Hf3Pt2Ge3 (Cmcm) by r²SCAN -> density 13.64 g/cm³, cohesive energy 6.10 eV/atom, states at Fermi level 0.40 per eV per atom